{"compound": "Sc2Mg3Pt4 intermetallic", "space_group": "#12", "method": "r2SCAN meta-GGA", "shear modulus [GPa]": 46.1, "Young's modulus [GPa]": 123, "Poisson ratio": 0.33, "density [g/cm³]": 10.3, "hydrostatic bulk modulus [GPa]": 119, "universal anisotropy index": 1.4}
{"compound": "hafnium zirconium iron silicide (Hf2ZrFe4Si4)", "space_group": "#71", "method": "r2SCAN meta-GGA", "electrons per atom (filled shells, Si 3p)": 3.1, "band centre from the Fermi level (filled shells, Si 3p) [eV]": -3.64}
{"compound": "C6H14ClEuN10O7", "space_group": "P-1", "method": "r²SCAN+rVV10", "field gradient Vzz (Cl) [×10²¹ V/m²]": -1.32, "field gradient's asymmetry (Cl)": 0.87, "quadrupole coupling size (Cl) [MHz]": 2.62, "highest NQR line (Cl) [MHz]": 1.46}
{"compound": "cesium strontium cobalt fluoride (Cs2SrCo3F12)", "space_group": "#12", "method": "r²SCAN+U", "energy of formation [eV/atom]": -2.79}